Simulation summary

Within CCSD(T)//ωB97X-D3(BJ), the gas-phase electron-impact dissociative ionization CF₃CH₂OH + e⁻ → H⁺ + CF₃CHOH + 2e⁻ (parent molecule: 2,2,2-trifluoroethanol) is found to have a thermochemical threshold E_th(0 K) of 17.71 eV. Within CCSD(T)//ωB97X-D3(BJ), the gas-phase dissociative ionization e⁻ + NEt2 → CH3CHNCH2CH3⁺ + H + 2 e⁻ (parent molecule: diethylaminyl radical) (remark: not checked against measurements) is found to have a thermochemical threshold E_th(0 K) of 9.88 eV. the gas-phase dissociative ionization e⁻ + SiHF2 → SiF2⁺ + H + 2 e⁻ was studied in PBE0-D3(BJ)//ωB97X-D3(BJ) (remark: not checked against measurements), where its thermochemical threshold E_th(0 K) equals 12.44 eV. Within B2GP-PLYP-D3(BJ)//ωB97X-D3(BJ), the gas-phase dissociative ionization e⁻ + AlMe2(acac) → AlMe2 + acac⁺ (rearranged) + 2 e⁻ (acac: acetylacetonato) (remark: not checked against measurements) is found to have a thermochemical threshold E_th(0 K) of 14.33 eV. Within r2SCAN-D4//ωB97X-D3(BJ), the gas-phase dissociative ionization e⁻ + SnH(NH2) → Sn(NH2)⁺ + H + 2 e⁻ (remark: not checked against measurements) is found to have a thermochemical threshold E_th(0 K) of 9.34 eV. the gas-phase electron-impact dissociative ionization e + MnO₂F → MnO₂⁺ + F + 2e was studied in r2SCAN-D4//ωB97X-D3(BJ) (remark: not checked against measurements; the double hybrid and the other functionals disagree; a ground state's spin is unsure), where its thermochemical threshold E_th(0 K) equals 14.77 eV. the gas-phase dissociative electron attachment e⁻ + GeH(NMe2)2 → Ge(NMe2)2⁻ + H was studied in ωB97M-V//ωB97X-D3(BJ) (remark: not checked against measurements), where its thermochemical threshold E_th(0 K) equals 1.24 eV. the gas-phase dissociative electron attachment e⁻ + AlBr3(py) → AlBr2(py)⁻ (as loosely held pieces) + Br (py: pyridine) was studied in ωB97M-V//ωB97X-D3(BJ) (remark: not checked against measurements; a ground state's spin is unsure), where its thermochemical threshold E_th(0 K) equals 2.92 eV.